Calculated properties

At the r2SCAN+U level, BiCs4Cu6F22Sb in Pm, #6 (remark: the magnetic order is undecided) shows a largest local moment of 0.81 Bohr magnetons, a μ_0M_s of 0.04 T and a magnetic energy difference ΔE = E_other − E_FM (lowest-energy other order) of -12 meV per magnetic atom.
According to DFT-r2SCAN, Fe5Ga6Pd in Immm, #71 has a largest local moment of 2.70 Bohr magnetons, a μ_0M_s of 0.00 T, a magnitude of the spin polarization at the Fermi level of 0.00 % and a magnetic energy difference ΔE = E_other − E_FM (lowest-energy other order) of -96 meV per magnetic atom.
According to r2SCAN+U, BNiO4Y in Pnma, #62 has a largest local moment of 1.68 Bohr magnetons, a μ_0M_s of 0.00 T and a magnetic energy difference ΔE = E_other − E_FM (lowest-energy other order) of -1 meV per magnetic atom.
At the DFT-r2SCAN level, GaMn2Ni martensite in I-4m2, #119 shows a largest local moment of 3.66 Bohr magnetons, a μ_0M_s of 0.10 T, a magnitude of the spin polarization at the Fermi level of 1 % and a magnetic energy difference ΔE = E_other − E_FM (lowest-energy other order) of -176 meV per magnetic atom.
According to DFT-r2SCAN, Cr2Cu5Ga3 in P21/m, #11 has a largest local moment of 3.23 Bohr magnetons, a μ_0M_s of 0.00 T and a magnitude of the spin polarization at the Fermi level of 0.00 %.
According to r2SCAN+U, O6Si2V in C2/c, #15 (remark: the magnetic order is undecided) has a largest local moment of 0.79 Bohr magnetons, a μ_0M_s of 0.11 T and a magnetic energy difference ΔE = E_other − E_FM (lowest-energy other order) of 0.0 meV per magnetic atom.
According to r2SCAN+rVV10, CoRhTe6Zr in Cm, #8 has a largest local moment of 1.34 Bohr magnetons, a μ_0M_s of 0.00 T, a magnitude of the spin polarization at the Fermi level of 0.00 % and a magnetic energy difference ΔE = E_other − E_FM (lowest-energy other order) of -9 meV per magnetic atom.
At the r2SCAN+U level, CuCoB2O5 in P21/c shows a largest local moment of 2.55 Bohr magnetons and a magnetic energy difference ΔE = E_other − E_FM (lowest-energy other order) of -15 meV per magnetic atom.